Simulation summary

ZnIn2SnN4 (Pmn21) | r²SCAN+rVV10 | magnetic moment 0.00 Bohr magnetons per atom